{"compound": "α-cristobalite SiO2(101) slab bearing 4.9 single silanols (≡Si-OH) per square nanometer of surface", "system": "band of the antisymmetric Hf-Cl stretch of Cl bonded to Hf (one mode per cell) at the reacting site after the step Mg-O-H* + HfCl4 → Mg-O-HfCl3* + HCl (earlier: MgCp2 binds at O-H and loses Cp as CpH, then H2O replaces the grafted group's Cp with OH, releasing CpH), in-plane cell area of 1.6 nm²", "method": "DFT-PBEsol", "remark": "not checked against measurements; the product may have lower forms; less sure, as it couples to atoms that were held", "IR intensity per cell from the dynamic dipole normal to the surface [km/mol]": 39}